monoclinic Ga1 In1 N3 Y1 (No. 4) by PBEsol (remark: doubtful) => harmonic average of the effective mass of holes over crystal directions 2.352 m_e
tetragonal Cu1 Ir3 Zn4 (No. 139), lithium dopant on a zinc site (LiZn), 25% Li doping by PBEsol => D(E) averaged from about 0.4 eV below to about 0.4 eV above EF 0.576 states/eV per atom
rhombohedral Al2 Co2 Cu3 (No. 160) by EAM (force field) => C44 25.77 GPa, Voigt-Reuss-Hill Poisson ratio ν_VRH 0.340, longitudinal sound speed in the polycrystalline material 4.331 km/s, polycrystalline shear wave velocity 2.134 km/s, elastic Debye temperature θD 303.9 K
cubic Co4 Fe1 Ti1 (No. 216) by PBEsol+DMFT => largest screened d-shell local moment in the paramagnetic phase 2.485 μB, maximum short-time (τ = 0) d-shell moment 2.722 μB
ScRhPtIn (I-4m2) by PBEsol => elastic Debye temperature θD 321.1 K
orthorhombic ordered Si₀.₅Ge₀.₂₅Sn₀.₂₅ (No. 25), neutral tin vacancy defect (VSn) (next to 2 Ge and 2 Sn), supercell size: 32 atoms by PBEsol => D(E) averaged from about 0.4 eV below to about 0.4 eV above EF 0.189 states/eV per atom
monoclinic Br1 Na1 O2 S1 (No. 11), (010) facet, 11.0 Å thick film by r²SCAN => electron affinity 4.3 eV
orthorhombic Cr1 Mn1 V3 (No. 63), (001) facet, 6.1 Å thick film by PBEsol => electron work function 4.8 eV
tetragonal Ca2 Mg3 Y1 (No. 123), (110) facet, 8.1 Å thick film by r²SCAN => average nearest-neighbor distance 3.290 Å, film thickness (nucleus to nucleus) 5.701 Å, smallest interatomic separation 3.181 Å
tetragonal Hf2 Pt1 V1 (No. 123), (110) facet, 9.2 Å thick film by PBEsol => D(E) averaged from about 0.2 eV below to about 0.2 eV above EF 1.114 states/eV per atom, spin polarisation in the vicinity of the Fermi level 11.11 %, largest atomic spin magnetic moment 1.252 μB
triclinic Ge3 Sb2 Se3 Te3 (No. 1), neutral tellurium vacancy defect (VTe) (next to 6 Sb), 33-atom supercell, referenced to the pure elements by MACE-MPA-0 (machine-learned potential) (remark: doubtful: it includes the strain energy of another functional's geometry) => E_form 1.4 eV
tetragonal Cu1 Ga1 Hg2 Se4 (No. 121), sodium dopant on a mercury site (NaHg), sublattice concentration 1/8 by r²SCAN => substitution energy -1.1 eV